PBEsol run on GeSiO₄ [C2] finished: shortest distance from Ge to its first shell of neighbours = 1.726 Å, longest distance from Ge to its first shell of neighbours = 1.744 Å
PBE run on PtPdGeSi [P21/m] finished: shortest distance from Ge to its first shell of neighbours = 2.549 Å, longest distance from Ge to its first shell of neighbours = 2.965 Å
rev-vdW-DF2 run on Sn3GeO4 [P21] finished: shortest distance from Ge to its first shell of neighbours = 1.939 Å, longest distance from Ge to its first shell of neighbours = 1.978 Å
PBEsol run on Ni4GeSi3 [Pm] finished: shortest distance from Ge to its first shell of neighbours = 2.322 Å, longest distance from Ge to its first shell of neighbours = 2.724 Å
PBEsol run on GeSi₃O₈ [C2] finished: shortest distance from Ge to its first shell of neighbours = 1.741 Å, longest distance from Ge to its first shell of neighbours = 1.743 Å
r2SCAN run on Ta₂W₂Ge₃Si₅ [Pm] finished: shortest distance from Ge to its first shell of neighbours = 2.662 Å, longest distance from Ge to its first shell of neighbours = 2.743 Å
PBE run on SnSi5Ge6 [Pm] finished: shortest distance from Ge to its first shell of neighbours = 2.384 Å, longest distance from Ge to its first shell of neighbours = 2.636 Å
PBEsol run on SiGe₅N₈ [Pm] finished: shortest distance from Ge to its first shell of neighbours = 1.823 Å, longest distance from Ge to its first shell of neighbours = 1.873 Å
r2SCAN run on WGeSi [C2/m] finished: shortest distance from Ge to its first shell of neighbours = 2.617 Å, longest distance from Ge to its first shell of neighbours = 2.777 Å
PBE run on Ni8Ge5Si3 [Pm] finished: shortest distance from Ge to its first shell of neighbours = 2.346 Å, longest distance from Ge to its first shell of neighbours = 2.822 Å
PBE run on GeSi2O6 [C2] finished: shortest distance from Ge to its first shell of neighbours = 1.752 Å, longest distance from Ge to its first shell of neighbours = 1.754 Å
PBEsol run on Pd₃Zn₃SnGe (palladium zinc tin germanide) [Pm] finished: shortest distance from Ge to its first shell of neighbours = 2.649 Å, longest distance from Ge to its first shell of neighbours = 3.000 Å
PBEsol run on CoPdNi₂Ge₄ (cobalt palladium nickel germanide) [Pm] finished: shortest distance from Ge to its first shell of neighbours = 2.277 Å, longest distance from Ge to its first shell of neighbours = 2.767 Å
rev-vdW-DF2 run on Ge₄SSe₃ [Pm] finished: shortest distance from Ge to its first shell of neighbours = 2.433 Å, longest distance from Ge to its first shell of neighbours = 2.600 Å
PBEsol run on SnGeSi₆ [Pm] finished: shortest distance from Ge to its first shell of neighbours = 2.401 Å, longest distance from Ge to its first shell of neighbours = 2.565 Å
PBE run on Ge₃Si₇ [Cm] finished: shortest distance from Ge to its first shell of neighbours = 2.420 Å, longest distance from Ge to its first shell of neighbours = 2.460 Å